Relaxed structures from a DFT study of a Ge vacancy near the interface of SiO2 on Si0.5Ge0.5(001) strained to Si

They can include metastable forms and reference structures, such as a clean host or a free molecule. Learned potentials proposed many of the starting structures, and made any amorphous part.

A periodic cell (Ge43H6O69Si89, charge -1, net moment 1 μB), relaxed in HSE06:
207
Lattice="10.8886 0 0 0 10.8886 0 0.5626 0.159 30.5215" pbc="T T T"
O 2.87 8.146 0.162
O 8.373 2.665 0.274
Si 1.702 7.07 0.621
Si 1.33 1.224 0.724
Si 4.408 4.145 0.654
Si 3.942 9.306 0.658
Si 7.285 1.532 0.784
Si 7.516 7.339 0.797
Si 9.15 9.097 0.768
Si 9.45 3.77 0.863
Si 2.815 5.389 1.896
Si 8.336 5.486 2.027
Ge 0.138 8.218 1.99
Ge 5.63 8.217 1.971
Si 2.812 10.865 2.027
Ge 5.718 2.775 2.069
Si 8.286 10.812 2.134
Ge 0.111 2.615 2.191
Ge 4.214 6.755 3.334
Ge 4.219 1.368 3.397
Si 1.54 4.066 3.412
Si 1.483 9.55 3.445
Si 7.038 4.137 3.477
Ge 9.72 6.786 3.476
Si 6.893 9.549 3.506
Ge 9.625 1.253 3.583
Si 2.871 8.184 4.743
Si 2.891 2.761 4.816
Ge 5.588 5.413 4.83
Si 8.295 8.183 4.833
Si 8.328 2.751 4.882
Ge 0.197 5.385 4.887
Ge 5.535 10.868 4.909
Ge 0.145 10.8 4.96
Si 4.188 4.114 6.237
Ge 1.635 6.792 6.237
Si 4.18 9.443 6.244
Ge 1.553 1.373 6.257
Ge 6.969 1.379 6.279
Si 9.662 4.065 6.283
Ge 6.91 6.857 6.26
Si 9.614 9.473 6.305
Si 8.268 5.427 7.616
Ge 0.185 8.14 7.646
Si 2.871 10.815 7.625
Ge 0.207 2.79 7.698
Ge 5.571 2.792 7.653
Si 3.154 5.644 7.695
Si 8.232 10.794 7.684
Ge 5.223 7.859 7.761
Ge 9.623 1.349 9.043
Ge 4.186 1.352 9.015
Si 1.685 4.2 8.988
Ge 9.649 6.759 9.03
Si 6.804 9.389 8.979
Si 6.831 4.247 9.059
Si 1.663 9.383 9.051
Si 2.9 2.78 10.417
Ge 11.079 5.383 10.419
Ge 5.283 5.729 10.407
Si 8.259 8.159 10.363
Ge 5.556 10.846 10.416
Si 8.236 2.82 10.457
Si 3.113 7.982 10.461
Ge 0.198 10.786 10.453
Ge 1.575 1.367 11.812
Ge 6.903 1.393 11.839
Si 4.216 4.117 11.841
Si 9.667 4.083 11.838
Ge 1.577 6.77 11.838
Ge 6.958 6.809 11.836
Si 9.587 9.469 11.769
Si 4.176 9.553 11.851
Si 8.23 10.805 13.142
Ge 11.061 2.726 13.223
Si 8.331 5.418 13.244
Ge 10.964 8.126 13.176
Ge 5.611 8.27 13.212
Ge 5.562 2.807 13.332
Si 2.893 5.385 13.275
Si 2.862 10.895 13.297
Ge 9.611 1.249 14.472
Si 1.457 9.456 14.533
Si 1.567 4.058 14.65
Ge 4.266 6.856 14.602
Si 7.025 4.148 14.709
Ge 9.63 6.787 14.723
Si 6.928 9.562 14.669
Ge 4.166 1.41 14.797
Si 10.929 10.724 15.842
Si 8.376 2.657 15.93
Si 2.801 8.174 15.947
Ge 11.113 5.391 16.064
Ge 5.816 5.709 16.094
Si 8.258 8.234 16.066
Si 3.002 2.991 16.208
Ge 5.616 10.905 16.161
O 1.06 0.869 16.597
Si 10.068 3.614 17.217
Si 4.225 4.601 17.328
Si 3.982 9.604 17.342
Si 9.429 9.751 17.34
Si 7.32 1.175 17.396
Si 1.827 6.58 17.363
Si 0.792 2.011 17.709
O 2.288 2.648 17.702
Ge 6.937 7.179 17.762
O 3.067 5.64 17.882
O 8.413 10.934 17.889
H 3.072 10.551 18.044
O 5.016 3.975 18.611
H 9.621 3.999 18.567
O 6.825 2.027 18.701
O 1.107 7.201 18.688
O 10.001 8.961 18.665
Si 5.337 8.555 18.881
O 11.206 1.25 19.057
Si 6.323 3.412 19.362
O 7.542 4.488 19.424
Si 10.642 7.674 19.416
O 9.598 6.424 19.467
Si 8.017 6.037 19.647
O 5.935 9.846 19.729
O 4.765 7.537 20.048
Si 10.928 1.258 20.637
O 5.844 3.109 20.861
O 11.063 8.155 20.903
O 9.342 1.198 21.015
O 0.674 2.618 21.201
O 7.765 6.327 21.243
Si 5.649 10.41 21.221
O 0.707 10.793 21.242
O 4.658 0.791 21.286
O 3.265 2.969 21.526
Si 4.726 2.346 21.728
Si 4.586 7.679 21.651
O 7.05 10.896 21.836
O 1.61 4.974 21.926
Si 10.942 9.446 21.862
O 3.067 7.27 22.015
Si 8.603 0.251 22.113
Si 1.795 3.355 22.084
O 4.945 9.209 22.059
O 9.361 9.713 22.11
O 5.556 6.698 22.483
Si 7.046 6.119 22.682
Si 2.349 6.083 22.84
O 6.998 4.561 23.144
O 5.233 2.529 23.256
O 0.783 9.166 23.264
O 8.747 0.931 23.562
O 1.541 2.834 23.587
O 3.487 5.257 23.637
O 1.353 6.709 23.936
O 7.756 6.955 23.875
Si 6.22 3.499 24.096
H 1.984 3.25 24.331
Si 0.683 8.083 24.452
O 10.046 7.767 24.791
O 7.227 2.558 24.934
Si 8.108 1.205 25.009
O 5.348 4.341 25.167
Si 3.937 5.112 25.17
Si 8.611 7.225 25.222
O 7.202 10.811 25.452
O 2.759 4.207 25.828
O 4.075 6.562 25.846
O 1.405 8.657 25.756
O 9.343 1.453 26.017
O 8.761 5.829 26.039
O 7.964 8.372 26.173
O 5.452 8.826 26.228
Si 6.891 9.558 26.441
H 2.858 10.617 26.405
O 0.79 2.675 26.682
Si 4.563 7.657 26.934
Si 2.164 9.444 26.945
Si 2.062 3.56 27.136
Si 10.181 2.231 27.152
O 9.391 3.614 27.488
Si 9.006 5.194 27.511
O 3.26 8.393 27.553
O 3.164 2.626 27.849
O 5.335 4.155 27.934
O 6.918 10.171 27.942
O 5.43 6.835 28.035
O 1.09 9.938 28.048
O 1.648 4.766 28.109
O 10.223 6.027 28.207
O 5.408 1.457 28.284
O 7.634 5.366 28.337
O 10.362 1.168 28.364
Si 4.607 2.833 28.544
Si 6.052 5.452 28.617
Si 6.175 0.23 29.029
Si 0.609 5.523 29.085
Si 11.035 10.755 29.081
O 9.933 9.745 29.708
O 1.432 6.705 29.81
O 5.113 10.214 29.847
H 7.79 7.253 29.889
O 7.27 0.908 29.99
O 4.442 3.153 30.118
O 10.917 4.457 30.133
O 5.783 5.381 30.215
H 2.487 2.287 30.264
O 0.99 0.336 30.364

A periodic cell (Ge43H6O69Si89, charge -2), relaxed in HSE06:
207
Lattice="10.8886 0 0 0 10.8886 0 0.5626 0.159 30.5215" pbc="T T T"
O 2.811 8.207 0.191
O 8.332 2.701 0.303
Si 1.304 1.26 0.748
Si 4.38 4.18 0.675
Si 1.66 7.109 0.651
Si 3.903 9.352 0.687
Si 7.245 1.569 0.821
Si 7.475 7.383 0.818
Si 9.123 9.132 0.793
Si 9.4 3.813 0.902
Si 2.782 5.427 1.916
Ge 0.093 8.242 2.036
Ge 5.585 8.253 1.997
Si 2.782 0.027 2.068
Ge 5.679 2.828 2.109
Si 8.268 5.528 2.064
Ge 0.074 2.648 2.208
Si 8.25 10.843 2.157
Ge 4.168 1.454 3.45
Si 1.498 4.109 3.432
Ge 4.173 6.793 3.37
Si 6.968 4.201 3.541
Ge 9.636 6.828 3.522
Si 1.464 9.572 3.476
Si 6.843 9.591 3.528
Ge 9.583 1.294 3.602
Si 2.841 8.204 4.801
Ge 5.506 0.05 4.915
Si 8.282 2.797 4.898
Si 2.855 2.865 4.895
Ge 0.132 5.414 4.89
Ge 5.508 5.471 4.922
Si 8.199 8.219 4.896
Ge 0.114 10.834 4.962
Ge 1.51 1.419 6.257
Ge 6.922 1.447 6.303
Si 9.61 4.1 6.305
Ge 1.544 6.807 6.255
Si 4.157 9.532 6.255
Si 9.563 9.521 6.299
Si 4.111 4.235 6.401
Ge 6.823 6.892 6.388
Ge 11.01 8.193 7.631
Si 2.814 10.86 7.619
Ge 5.529 2.833 7.704
Ge 11.026 2.779 7.697
Si 8.238 5.444 7.669
Si 8.255 10.885 7.676
Si 2.892 5.693 7.895
Ge 5.293 8.178 7.893
Ge 4.174 1.338 9.031
Ge 9.659 6.763 9.048
Si 1.741 9.285 8.987
Si 6.91 9.541 9.047
Ge 9.667 1.317 9.083
Si 1.551 4.123 9.051
Si 6.861 4.21 9.118
Si 3.496 7.506 9.678
Si 2.891 2.759 10.432
Si 8.285 8.163 10.383
Ge 0.284 10.699 10.419
Si 8.271 2.77 10.474
Ge 11.056 5.386 10.488
Ge 5.349 5.674 10.453
Ge 5.536 10.852 10.476
Ge 1.802 6.813 11.601
Si 4.117 9.307 11.606
Ge 1.617 1.293 11.81
Si 4.255 4.069 11.848
Si 9.66 9.431 11.769
Ge 6.931 1.364 11.863
Si 9.676 4.037 11.862
Ge 7.004 6.78 11.855
Ge 11.107 8.049 13.064
Ge 5.596 8.261 13.139
Si 8.278 10.759 13.131
Ge 11.104 2.673 13.208
Si 2.908 5.382 13.204
Si 2.945 10.741 13.175
Ge 5.588 2.767 13.343
Si 8.362 5.381 13.255
Ge 9.641 1.218 14.465
Si 1.503 9.409 14.489
Si 1.616 4.034 14.601
Ge 4.289 6.829 14.557
Si 6.943 9.51 14.624
Ge 4.184 1.315 14.733
Si 7.04 4.123 14.713
Ge 9.717 6.76 14.657
Si 10.964 10.671 15.805
Si 8.397 2.626 15.917
Si 2.83 8.131 15.927
Ge 11.154 5.35 16.027
Si 8.296 8.183 16.005
Si 3.039 2.93 16.147
Ge 5.825 5.691 16.074
Ge 5.655 10.862 16.131
O 1.084 0.789 16.614
Si 10.102 3.58 17.183
Si 4.249 4.548 17.29
Si 1.857 6.529 17.342
Si 4.016 9.566 17.313
Si 9.452 9.698 17.288
Si 7.354 1.132 17.376
Si 0.821 1.975 17.676
O 2.319 2.607 17.651
Ge 6.969 7.15 17.732
O 3.085 5.571 17.868
O 8.452 10.889 17.862
H 3.118 10.514 18.03
H 9.672 3.967 18.541
O 5.048 3.916 18.573
O 10.027 8.909 18.621
O 6.869 1.978 18.699
O 1.133 7.14 18.679
Si 5.371 8.532 18.855
O 0.351 1.267 19.06
Si 6.354 3.371 19.333
O 7.567 4.454 19.416
Si 10.666 7.634 19.386
O 9.619 6.388 19.473
Si 8.032 6.009 19.626
O 5.958 9.826 19.72
O 4.787 7.523 20.035
Si 10.94 1.254 20.63
O 5.864 3.087 20.839
O 11.076 8.14 20.875
O 9.353 1.194 21.013
O 0.681 2.6 21.233
O 7.769 6.304 21.23
Si 5.657 10.4 21.199
O 0.71 10.78 21.229
O 4.662 0.78 21.27
O 3.278 2.967 21.509
Si 4.596 7.672 21.632
Si 4.739 2.337 21.703
Si 10.94 9.429 21.83
O 7.051 10.896 21.83
O 1.619 4.963 21.938
O 3.076 7.262 22.005
O 4.949 9.204 22.045
Si 8.608 0.241 22.098
Si 1.815 3.345 22.089
O 9.358 9.697 22.079
O 5.561 6.698 22.48
Si 7.052 6.119 22.668
Si 2.356 6.084 22.839
O 6.993 4.567 23.149
O 5.235 2.526 23.236
O 0.765 9.156 23.246
O 8.752 0.902 23.56
O 1.592 2.825 23.6
O 3.489 5.265 23.65
O 1.354 6.714 23.932
O 7.761 6.961 23.864
Si 6.213 3.496 24.086
H 2.012 3.269 24.34
Si 0.676 8.086 24.443
O 10.043 7.765 24.804
O 7.23 2.557 24.913
Si 8.114 1.208 25.001
O 5.334 4.319 25.169
Si 3.94 5.122 25.181
Si 8.598 7.235 25.221
O 7.204 10.827 25.471
O 1.4 8.677 25.74
O 4.104 6.576 25.843
O 2.747 4.254 25.86
O 9.349 1.477 26.005
O 8.733 5.84 26.045
O 7.949 8.386 26.171
O 5.441 8.855 26.25
H 2.845 10.629 26.423
Si 6.886 9.578 26.462
O 0.78 2.709 26.693
Si 4.558 7.674 26.943
Si 2.144 9.452 26.947
Si 10.171 2.253 27.154
Si 2.048 3.592 27.162
O 9.372 3.63 27.491
Si 8.989 5.211 27.518
O 3.239 8.393 27.548
O 3.153 2.653 27.861
O 5.324 4.18 27.946
O 5.421 6.858 28.048
O 1.059 9.939 28.042
O 6.906 10.196 27.964
O 1.625 4.777 28.156
O 10.213 6.05 28.195
O 5.39 1.478 28.293
O 10.349 1.183 28.359
O 7.623 5.387 28.353
Si 4.596 2.858 28.56
Si 6.04 5.475 28.636
Si 6.153 0.255 29.051
Si 0.578 5.556 29.111
Si 11.026 10.774 29.087
O 9.922 9.778 29.73
O 1.401 6.743 29.827
H 7.745 7.303 29.907
O 5.084 10.239 29.861
O 7.232 0.947 30.018
O 4.432 3.182 30.131
O 10.849 4.519 30.162
O 5.761 5.41 30.229
O 1.007 0.369 30.342
H 2.473 2.338 30.309

A periodic cell (Ge43H6O69Si89, charge -4), relaxed in HSE06:
207
Lattice="10.8886 0 0 0 10.8886 0 0.5626 0.159 30.5215" pbc="T T T"
O 2.868 8.14 0.147
O 8.371 2.644 0.285
Si 4.415 4.146 0.697
Si 1.705 7.069 0.653
Si 3.936 9.293 0.686
Si 1.338 1.221 0.76
Si 7.277 1.525 0.828
Si 7.508 7.335 0.822
Si 9.146 9.089 0.808
Si 9.434 3.759 0.895
Si 2.821 5.394 1.929
Ge 0.14 8.209 2.022
Ge 5.618 8.205 2.006
Ge 5.711 2.768 2.116
Si 8.317 5.476 2.053
Si 2.805 10.846 2.059
Ge 0.107 2.611 2.217
Si 8.264 10.796 2.175
Ge 4.213 1.343 3.442
Si 1.544 4.069 3.44
Ge 4.21 6.753 3.401
Si 7.015 4.149 3.531
Ge 9.7 6.78 3.5
Si 1.49 9.527 3.493
Ge 9.615 1.246 3.608
Si 6.873 9.526 3.558
Si 2.908 2.776 4.846
Si 2.872 8.178 4.828
Si 8.315 2.743 4.905
Ge 0.2 5.4 4.91
Ge 5.589 5.432 4.925
Si 8.253 8.133 4.883
Ge 0.138 10.792 4.987
Ge 5.491 10.813 4.976
Ge 1.551 1.394 6.259
Ge 6.95 1.355 6.284
Si 4.153 4.134 6.32
Si 9.666 4.062 6.289
Ge 1.648 6.753 6.31
Si 9.588 9.453 6.312
Ge 6.841 6.918 6.409
Si 4.191 9.376 6.385
Si 8.27 5.408 7.614
Si 2.837 10.835 7.629
Ge 0.19 2.778 7.71
Ge 5.593 2.788 7.665
Ge 0.179 8.161 7.656
Si 8.223 10.787 7.695
Si 3.156 5.651 7.843
Ge 5.061 7.762 8.115
Ge 9.601 1.34 9.037
Ge 4.188 1.352 9.012
Si 1.663 4.171 8.979
Ge 9.645 6.758 9.026
Si 6.801 9.4 8.973
Si 6.939 4.149 9.098
Si 1.547 9.512 9.085
Ge 5.37 5.649 10.164
Si 3.092 8.124 10.193
Si 2.913 2.789 10.417
Si 8.297 2.778 10.44
Ge 0.21 5.397 10.414
Si 8.255 8.165 10.361
Ge 11.009 10.845 10.442
Ge 5.569 10.857 10.42
Ge 1.662 6.859 11.701
Ge 1.58 1.365 11.795
Ge 6.916 1.401 11.837
Si 4.313 4.147 11.753
Si 9.688 4.089 11.828
Ge 6.936 6.731 11.751
Si 9.587 9.463 11.768
Si 4.113 9.552 11.769
Ge 11.008 8.107 13.118
Ge 5.589 8.251 13.091
Si 8.231 10.797 13.134
Ge 11.09 2.74 13.205
Si 2.942 5.423 13.15
Si 8.338 5.434 13.209
Ge 5.549 2.817 13.308
Si 2.882 10.892 13.273
Ge 9.629 1.252 14.45
Ge 4.273 6.873 14.547
Si 1.463 9.458 14.501
Si 1.623 4.102 14.573
Si 6.896 9.528 14.606
Si 7.033 4.149 14.665
Ge 9.654 6.794 14.675
Ge 4.17 1.414 14.779
Si 10.935 10.712 15.818
Si 8.371 2.659 15.897
Si 2.808 8.175 15.918
Ge 11.146 5.401 16.011
Ge 5.82 5.713 16.044
Si 8.251 8.225 16.016
Ge 5.622 10.889 16.128
Si 3.021 3.016 16.163
O 1.063 0.817 16.642
Si 10.078 3.623 17.153
Si 4.237 4.619 17.293
Si 1.843 6.577 17.332
Si 3.992 9.595 17.323
Si 9.414 9.742 17.29
Si 7.327 1.167 17.358
Si 0.792 2.027 17.668
O 2.28 2.675 17.66
Ge 6.935 7.175 17.731
O 3.086 5.651 17.889
O 8.422 10.934 17.883
H 3.101 10.529 18.068
H 9.659 4.019 18.515
O 5.027 3.988 18.593
O 9.988 8.952 18.636
O 6.83 2.017 18.686
O 1.11 7.188 18.673
Si 5.345 8.541 18.855
O 11.223 1.326 19.07
Si 6.33 3.408 19.324
O 7.553 4.476 19.438
Si 10.639 7.669 19.371
O 9.599 6.419 19.477
Si 8.008 6.041 19.616
O 5.941 9.83 19.737
O 4.773 7.538 20.057
Si 10.918 1.281 20.629
O 5.84 3.101 20.834
O 11.06 8.16 20.871
O 9.331 1.211 21.014
O 7.761 6.326 21.235
Si 5.644 10.406 21.208
O 0.689 10.804 21.227
O 4.647 0.785 21.283
O 0.65 2.617 21.27
O 3.257 2.965 21.521
Si 4.595 7.684 21.648
Si 4.726 2.346 21.699
Si 10.927 9.446 21.821
O 7.035 10.909 21.844
O 1.613 4.974 21.946
O 3.075 7.275 22.03
Si 8.594 0.253 22.097
Si 1.8 3.354 22.104
O 4.945 9.214 22.072
O 9.346 9.711 22.082
O 5.558 6.707 22.501
Si 7.052 6.124 22.668
Si 2.352 6.091 22.848
O 6.997 4.566 23.144
O 5.228 2.535 23.233
O 0.763 9.169 23.234
O 8.75 0.911 23.559
O 1.585 2.844 23.619
O 3.481 5.263 23.655
O 1.345 6.722 23.935
O 7.77 6.951 23.871
Si 6.214 3.496 24.081
H 2.019 3.281 24.356
Si 0.679 8.104 24.436
O 10.046 7.792 24.798
O 7.221 2.548 24.91
Si 8.109 1.2 25.003
O 5.342 4.326 25.161
Si 3.939 5.11 25.185
Si 8.612 7.231 25.223
O 7.203 10.81 25.458
O 1.421 8.695 25.72
O 2.756 4.217 25.847
O 4.091 6.563 25.849
O 9.347 1.467 26.001
O 8.778 5.836 26.037
O 7.953 8.374 26.171
O 5.446 8.831 26.246
H 2.863 10.626 26.444
Si 6.887 9.564 26.462
O 0.794 2.674 26.691
Si 4.561 7.656 26.952
Si 2.151 9.448 26.954
Si 10.18 2.231 27.157
Si 2.063 3.561 27.161
O 9.388 3.616 27.471
Si 9.013 5.199 27.517
O 3.241 8.38 27.543
O 3.175 2.628 27.85
O 5.337 4.157 27.933
O 5.426 6.831 28.043
O 1.05 9.922 28.029
O 6.918 10.183 27.952
O 1.639 4.761 28.127
O 10.234 6.028 28.2
O 10.345 1.154 28.348
O 5.407 1.455 28.292
O 7.63 5.371 28.317
Si 4.614 2.836 28.567
Si 6.053 5.448 28.639
Si 6.17 0.231 29.062
Si 0.601 5.519 29.119
Si 11.025 10.752 29.098
O 9.928 9.755 29.732
O 1.432 6.697 29.824
O 5.105 10.202 29.849
H 7.781 7.276 29.903
O 7.265 0.915 30.005
O 4.452 3.167 30.126
O 10.877 4.447 30.128
O 5.792 5.372 30.224
O 1.028 0.361 30.319
H 2.515 2.29 30.317

A periodic cell (Ge43H6O69Si89, charge -1, net moment 1 μB), relaxed in HSE06:
207
Lattice="10.8886 0 0 0 10.8886 0 0.5626 0.159 30.5215" pbc="T T T"
O 2.913 8.139 0.171
O 8.42 2.664 0.313
Si 1.744 7.067 0.639
Si 4.456 4.156 0.663
Si 3.992 9.286 0.681
Si 1.392 1.187 0.764
Si 7.323 1.535 0.809
Si 9.207 9.096 0.81
Si 9.499 3.765 0.905
Si 7.603 7.31 0.855
Si 2.864 5.392 1.915
Ge 0.2 8.21 2.034
Ge 5.684 8.182 1.98
Ge 5.759 2.792 2.091
Si 8.417 5.472 2.118
Si 2.857 10.814 2.08
Ge 0.18 2.61 2.209
Si 8.318 10.808 2.154
Ge 4.265 1.363 3.409
Si 1.601 4.073 3.438
Ge 4.262 6.742 3.371
Si 7.062 4.148 3.53
Si 1.554 9.499 3.523
Si 6.935 9.52 3.515
Ge 9.675 1.248 3.582
Ge 9.823 6.779 3.559
Si 2.935 2.754 4.832
Si 2.965 8.15 4.845
Si 8.38 2.752 4.875
Ge 5.611 5.423 4.907
Si 8.329 8.162 4.861
Ge 5.572 10.841 4.905
Ge 0.341 5.397 4.989
Ge 0.183 10.784 4.965
Ge 7.04 1.331 6.229
Ge 1.576 1.376 6.246
Si 4.238 4.061 6.3
Si 9.706 4.075 6.271
Ge 6.923 6.891 6.33
Si 9.667 9.445 6.305
Si 4.256 9.453 6.323
Ge 1.818 6.766 6.443
Ge 5.639 2.686 7.619
Si 8.301 5.413 7.596
Si 2.873 10.834 7.621
Ge 0.18 2.744 7.677
Ge 0.213 8.122 7.67
Si 8.316 10.817 7.659
Ge 5.352 7.99 7.928
Si 3.212 5.385 7.981
Ge 4.186 1.349 9.016
Ge 9.608 1.371 9.049
Si 6.91 4.132 8.985
Ge 9.645 6.753 9.028
Si 1.551 9.515 9.043
Si 6.9 9.506 8.98
Si 1.582 4.067 9.061
Ge 5.157 5.497 9.997
Si 8.24 8.159 10.339
Ge 11.046 5.382 10.436
Si 2.951 8.205 10.411
Ge 5.566 10.875 10.421
Si 2.841 2.69 10.451
Si 8.244 2.806 10.45
Ge 10.99 10.819 10.458
Ge 6.761 6.777 11.605
Si 4.165 4.111 11.749
Ge 1.498 1.332 11.845
Ge 6.886 1.421 11.844
Si 9.617 4.102 11.84
Ge 1.561 6.816 11.784
Si 9.538 9.457 11.773
Si 4.135 9.614 11.837
Si 8.185 5.448 13.128
Ge 5.547 8.243 13.118
Si 8.189 10.806 13.132
Ge 11.012 2.746 13.222
Si 2.878 5.413 13.198
Ge 10.935 8.128 13.156
Ge 5.512 2.841 13.291
Si 2.816 10.901 13.31
Ge 9.572 1.249 14.462
Si 1.419 9.449 14.532
Si 1.544 4.094 14.594
Ge 9.533 6.79 14.636
Ge 4.232 6.861 14.564
Si 6.864 9.537 14.607
Si 6.967 4.175 14.668
Ge 4.118 1.434 14.769
Si 10.89 10.724 15.833
Si 8.319 2.673 15.884
Si 2.776 8.173 15.924
Ge 11.047 5.41 15.987
Si 8.203 8.239 16.022
Ge 5.769 5.724 16.074
Ge 5.567 10.9 16.107
Si 2.961 3.019 16.171
O 1.019 0.86 16.602
Si 10.021 3.629 17.156
Si 7.264 1.186 17.348
Si 4.174 4.618 17.308
Si 1.767 6.588 17.314
Si 3.95 9.606 17.324
Si 9.37 9.756 17.307
Si 0.742 2.032 17.681
O 2.233 2.68 17.658
Ge 6.901 7.185 17.741
O 2.993 5.637 17.849
O 8.361 10.95 17.846
H 3.033 10.552 18.016
H 9.577 4.039 18.501
O 6.757 2.038 18.65
O 4.963 4.001 18.598
O 1.046 7.22 18.632
O 9.924 8.963 18.639
Si 5.312 8.565 18.87
O 11.163 1.31 19.051
Si 6.271 3.419 19.333
O 7.497 4.488 19.401
O 9.56 6.422 19.441
Si 10.59 7.682 19.38
Si 7.98 6.035 19.628
O 5.913 9.852 19.723
O 4.746 7.541 20.036
Si 10.898 1.274 20.632
O 5.806 3.105 20.834
O 11.031 8.162 20.863
O 9.314 1.204 21.016
O 0.648 2.616 21.231
O 7.747 6.321 21.229
Si 5.632 10.408 21.219
O 0.681 10.795 21.203
O 4.638 0.786 21.289
O 3.241 2.96 21.546
Si 4.574 7.673 21.642
Si 4.708 2.342 21.725
Si 10.925 9.447 21.83
O 7.032 10.891 21.84
O 1.592 4.97 21.947
O 3.058 7.258 22.009
Si 8.586 0.249 22.114
Si 1.774 3.351 22.108
O 4.932 9.203 22.054
O 9.347 9.712 22.099
O 5.547 6.694 22.474
Si 7.038 6.115 22.674
Si 2.341 6.081 22.849
O 6.993 4.556 23.131
O 5.236 2.525 23.245
O 0.786 9.163 23.223
O 8.743 0.918 23.567
O 1.525 2.836 23.614
O 3.479 5.255 23.646
O 1.354 6.721 23.947
O 7.748 6.943 23.875
Si 6.221 3.494 24.088
H 1.976 3.253 24.352
Si 0.679 8.104 24.432
O 10.036 7.797 24.757
O 7.231 2.558 24.928
Si 8.118 1.209 25.017
O 5.349 4.334 25.161
Si 3.943 5.113 25.175
Si 8.617 7.229 25.211
O 7.217 10.818 25.478
O 1.39 8.694 25.736
O 4.101 6.566 25.84
O 2.769 4.217 25.851
O 9.359 1.473 26.016
O 8.807 5.838 26.033
O 7.965 8.366 26.173
O 5.459 8.841 26.253
H 2.875 10.621 26.405
Si 6.906 9.56 26.46
O 0.812 2.672 26.714
Si 4.569 7.66 26.938
Si 2.165 9.452 26.935
Si 10.194 2.235 27.166
Si 2.085 3.561 27.162
O 9.41 3.623 27.499
Si 9.037 5.207 27.509
O 3.25 8.384 27.537
O 3.196 2.631 27.866
O 5.372 4.157 27.937
O 5.429 6.838 28.044
O 1.102 9.948 28.048
O 6.948 10.168 27.965
O 1.673 4.76 28.144
O 10.256 6.032 28.214
O 5.438 1.456 28.3
O 7.657 5.399 28.32
O 10.359 1.161 28.373
Si 4.643 2.838 28.554
Si 6.077 5.463 28.617
Si 6.21 0.235 29.051
Si 0.633 5.531 29.108
Si 11.059 10.761 29.095
O 9.981 9.737 29.746
O 1.462 6.711 29.832
H 7.922 7.17 29.948
O 5.154 10.22 29.88
O 7.304 0.925 30.007
O 4.489 3.167 30.126
O 10.93 4.483 30.164
O 5.825 5.391 30.218
H 2.624 2.224 30.334
O 1.027 0.36 30.361
